## TiRh7 intermetallic [Fm-3m], biaxial ε∥ = +3%, (001) plane
hybrid DFT (HSE06) results
atomic volume: 14.0 Å³/atom

## ordered In0.5Al0.5P0.5Sb0.5 [R3m], uniaxially strained by +1.2% along [1-100]
DFT-PBEsol results
atomic volume: 27.2 Å³/atom

## double perovskite barium lutetium tantalate
PET-OMAD-S (machine-learned potential) results
atomic volume: 14.6 Å³/atom

## Al2SeSBr2 [P-1]
MACE-MPA-0+D3(BJ) (machine-learned potential) results
atomic volume: 27.5 Å³/atom